When an O atom (bonded to Mo, and to In of the surface; one of 2 alike) of intact adsorbed MoO2Cl2 on bare InP(110) (coverage 0.68 per nm²) is calculated with r2SCAN on r2SCAN+rVV10 geometries (remark: less sure, as electrons probably drifted into a level that the hole pulls down), the final-state Bader charge of O, including the core-hole charge is -0.64 e and the Bader electrons gained by the adsorbate upon core-hole creation (overestimates the charge transfer) is 0.51.